the TS for gas-phase protolytic ligand exchange between HfI4 and CH3C(O)OH forming Hf(CH3C(O)O)I3 with release of HI (on the S = 0 spin surface) was studied in ωB97X-D3(BJ), where its H-I distance (forming bond) equals 1.78 Å and its H-I Mayer bond order (forming bond) equals 0.65.

Within ωB97X-D3(BJ), the TiI4···CH3SH precursor complex on the gas-phase protolysis pathway to Ti(CH3S)I3 + HI (S = 0) is found to have a H-I distance (bond that the reaction forms) of 3.30 Å and a H-I Mayer bond order (bond that the reaction forms) of 0.00.

Within ωB97X-D3(BJ), the transition state for conversion of TaI5 and HBr into TaBrI4 and HI by homogeneous vapor-phase protonolysis (on the S = 0 spin surface) is found to have a H-I distance (forming bond) of 1.84 Å and a H-I Mayer bond order (forming bond) of 0.51.

Within ωB97X-D3(BJ), the transition state of the gas-phase protolysis Hf(OH)3I + H2O → Hf(OH)4 + HI (singlet path) is found to have a H-I distance (forming bond) of 1.71 Å and a H-I Mayer bond order (forming bond) of 0.78.